Simulation summary

Within WC, a two-dimensional (2D) nanosheet of HfSSe (remark: without LO-TO splitting) is found to have a highest zone-center phonon frequency of 312 cm-1.